{"compound": "hydroxylated anatase TiO2(001) with 4.7 terminal OH/nm² after adsorption of 0.8 HCl/nm²", "system": "surface unit cell of 1.28 nm²", "method": "r2SCAN+rVV10", "remark": "a rebuilt layer, which a real surface needn't reach; from a provisional projection", "mean Cl-Ti ICOHP for added Cl bonded to 1 Ti [eV]": -3.12, "average covalent bond order ICOBI between Cl and Ti for newly added Cl bonded to 1 Ti": 0.56}
{"compound": "initially bare TiN(111), ending in Ti, after replacing 6.5 N per nm² by 3 Cl each", "system": "surface unit cell of 0.93 nm²", "method": "r2SCAN+rVV10", "remark": "a rebuilt layer, which a real surface needn't reach; from a provisional projection; r2SCAN+rVV10's magnetism here may be an artefact; the slab may be too thin", "mean Cl-Ti ICOHP for added Cl bonded to 3 Ti [eV]": -2.35, "average covalent bond order ICOBI between Cl and Ti for newly added Cl bonded to 3 Ti": 0.35}